| Formula | Space group | Case | Theory | Result |
|---|---|---|---|---|
| cubic Hf3N4 | I-43d, No. 220 | under uniaxial strain of -2.4% in the [111] direction | GLLB-SC | me* 0.46 m_0 |
| RhNiZnGa | F-43m | - | PBEsol+DMFT | largest persistent d-electron local moment in the paramagnet 0.078 Bohr magnetons; largest instantaneous d-shell moment m_inst 1.103 Bohr magnetons; m*/m_band 1.217 |